{"formula": "gallium nitride (GaN)", "case": "N_i–Fe_Ga center, charge -1, spin 3/2, about Cs symmetry, nucleus: Ga with 4 N at 1.92 to 1.96 Å, 3.06 Å from the atom with the most spin, mean of 2 alike", "xc": "DD-PBE0 on HSE06 geometries", "remark": "the isotropic part lacks core polarization", "Fermi contact term for ⁶⁹Ga [MHz]": 8.21, "axial hyperfine coupling constant b of ⁶⁹Ga (with A∥ = a + 2b) [MHz]": 0.88}